compound & method & remark & energy of formation from CH$_{4}$(g) and H$_{2}$(g) [eV] \\
\hline
CHCHCCH(ads) on Ru(10-15) & r2SCAN+rVV10//rev-vdW-DF2 & the same calculation in rev-vdW-DF2 missed its lab check & 3.48 \\